Ba₆Se₃TeS₂ (space group C2/m), -3% biaxial strain in the (001) plane; r2SCAN+D4; volume 34.9 Å³/atom
Hf₂CSn MAX phase; HSE12s; volume 17.3 Å³/atom